DFT-LDA run on monoclinic H2Ti6O13 (space group C2/m, monoclinic), neutral V_Ti defect (site 3 of 3), 42-atom cell (remark: doubtful) finished: calculated largest energy gap near the Fermi level = 2.693 eV
DFT (PBEsol) run on A15 Mo3Ge (space group Pm-3n) finished: DOS within ~0.4 eV of EF = 0.504 states/eV per atom
r2SCAN meta-GGA run on Zr2ZnC (space group Cmcm) finished: atomic volume = 16.4 Å³/atom
r2SCAN meta-GGA run on InGa6P2N2Sb3 (space group Cm) finished: average distance between P and its 4 nearest neighbours = 2.422 Å, average distance between N and its 4 nearest neighbours = 2.101 Å
HISS run on hexagonal CaZnGe (calcium zinc germanide) (space group P-62m, hexagonal), (10-10) surface plane, 17.9 Å film finished: DOS within ~0.2 eV of EF = 0.122 states/eV per atom
HSE03 run on Pt3TeS5, two-dimensional crystal (remark: doubtful) finished: IP = 5.72 eV
PET-OMAD-S (machine-learned potential) run on cubic IrGe2 (iridium germanide) (space group Fm-3m, cubic) (remark: without LO-TO splitting) finished: top zone-centre optical mode = 185 1/cm
r2SCAN+D3(BJ) run on monoclinic HfSn3S6Se2 (space group Pm, monoclinic), neutral V_S defect (site 5 of 6), 24-atom cell finished: avg. 1NN radial relaxation around the defect (+ outward, − inward) = -0.127 Å, maximum host-atom displacement = 1.151 Å
r2SCAN meta-GGA run on hexagonal Ta2NbN3 (tantalum niobium nitride) (space group P63/mmc, hexagonal), Pb_Ta defect, 1 in 16 finished: lattice parameter along the a axis = 2.931 Å, lattice parameter c = 17.73 Å, average bond length at the dopant site (6 nearest neighbors) = 2.477 Å, ΔV_atom/V_atom = 1.994 %
r2SCAN meta-GGA run on tetragonal intermetallic RuPt4Pd (space group P4/mmm, tetragonal) finished: C33 = 348.5 GPa, C44 = 96.55 GPa, Poisson's ratio (Voigt–Reuss–Hill average) = 0.343, longitudinal wave speed cL in a polycrystal = 4.599 km s⁻¹, vt (polycrystal) = 2.249 km s⁻¹, θD from the mean sound velocity = 305.6 K
RPA@r2SCAN run on orthorhombic Y2Co3RhB4C2 (space group C222, orthorhombic) finished: E_mix (ref. YRh2B2C and YCo2B2C, both I4/mmm) = -3.845 meV per atom
HSE06 hybrid DFT run on orthorhombic magnesium silicon nitride (space group Pna21, orthorhombic), F_N defect (site 2 of 2), 1 in 16 finished: substitution energy E_sub = 1.12 eV
r2SCAN meta-GGA run on trigonal Hf3Zr3PdSb2 (hafnium zirconium palladium antimonide) (space group P31m, trigonal) finished: lattice parameter along the a axis = 7.790 Å, lattice parameter c = 3.691 Å
MACE-MPA-0 (machine-learned potential) run on trigonal K6O2Se (space group P-31m, trigonal) finished: E_f = -1.06 eV per atom
HSE06+D3(BJ) run on Ta2Mo2Se7Te (space group Pm), neutral Ta vacancy (next to 4 Se and 2 Te), 24-atom cell, from the pure elements (remark: doubtful: it includes the strain energy of another functional's geometry) finished: E_form = 4.82 eV
r2SCAN+rVV10 run on orthorhombic CaMgGe (calcium magnesium germanide) (space group Pnma, orthorhombic), (001) surface plane, 4.1 Å film finished: IP = 2.62 eV
DFT-LDA run on hexagonal lead selenide (space group P63/mmc, hexagonal), (10-10) surface plane, 7.3 Å film finished: calculated energy band gap = 0.43 eV [expt.: bulk PbSe (cubic, Fm-3m): band gap 0.27 eV (300 K)]
DFT (PBEsol) run on monoclinic NaAgV2O4F4 (space group P2/c, monoclinic), neutral Cu_i defect, 48-atom cell finished: net spin magnetization integrated over the cell = 1 Bohr magnetons, largest local spin magnetic moment μ_spin = 0.329 Bohr magnetons
N12 run on monoclinic intermetallic TiMo8 (space group C2/m, monoclinic) (remark: doubtful: it includes the strain energy of another functional's geometry) finished: E_f = -0.08 eV per atom
r2SCAN meta-GGA run on C14 TiZn2 (space group P63/mmc, hexagonal), Ga_Zn defect (12-fold site), 1 in 24 finished: DOS within ~0.4 eV of EF = 0.434 states/eV per atom, spin polarization around the Fermi energy = -7.68 %, largest local spin magnetic moment μ_spin = 1.190 Bohr magnetons
HSE06 hybrid DFT run on monoclinic La2WMoC3 (lanthanum tungsten molybdenum carbide) (space group Cm, monoclinic), (010) surface plane, 8.5 Å film finished: DOS within ~0.2 eV of EF = 0.329 states/eV per atom
MACE-MPA-0 (machine-learned potential) run on MgRuNiGa (space group F-43m) finished: bulk modulus = 135 GPa
r2SCAN+SOC run on orthorhombic Ta3Nb4N7 (tantalum niobium nitride) (space group Amm2, orthorhombic) finished: DOS within ~0.4 eV of EF = 0.071 states/eV per atom
HSE06 hybrid DFT run on cubic UGe3 (uranium germanide) (space group Pm-3m, cubic), (111) surface plane, 7.2 Å film (remark: doubtful: it includes the strain energy of another functional's geometry) finished: surface energy = 1.21 J m-2
AM05 run on MnCuIn2 (space group P4/mmm) finished: atomic volume = 16.4 Å³/atom
TASK run on tetragonal MgCdHgTe3 (magnesium cadmium mercury telluride) (space group P-4m2, tetragonal), vanadium substitutional on cadmium, 1 in 4 finished: net spin magnetization integrated over the cell = 3 Bohr magnetons, largest local spin magnetic moment μ_spin = 2.750 Bohr magnetons
DFT (PBEsol) run on tetragonal CaCo4As2 (calcium cobalt arsenide) (space group P42/mnm, tetragonal) finished: DOS within ~0.4 eV of EF = 1.005 states/eV per atom, spin polarization around the Fermi energy = -1.47 %, VRH shear modulus G = 87.31 GPa, aggregate Young's modulus Y (VRH) = 222.7 GPa, C11 = 233.6 GPa, C12 = 123.3 GPa
DFT (PBEsol) run on YScO3 (space group R-3), (10-11) surface, 4.5 Å film finished: IP = 3.95 eV
HSE06 hybrid DFT run on rhombohedral LiLuTe2 (lithium lutetium telluride) (space group R-3m, rhombohedral), (11-20) surface plane, 14.7 Å film finished: CBM depth below vacuum = 3.46 eV
r2SCAN+rVV10 run on tetragonal intermetallic Y2Pt9Ag (space group P4/mmm, tetragonal), neutral V_Pt defect (site 4 of 4), 24-atom cell finished: DOS within ~0.4 eV of EF = 0.728 states/eV per atom
r2SCAN meta-GGA run on Mg4La2PtCu (space group Amm2), neutral La-on-Mg antisite (next to 2 Cu, 5 La, 4 Mg and 1 Pt), 32-atom cell finished: DOS within ~0.4 eV of EF = 0.623 states/eV per atom
LAK run on CsRb3Br4F4 (space group Amm2) (remark: doubtful: it includes the strain energy of another functional's geometry) finished: E_f = -2.10 eV per atom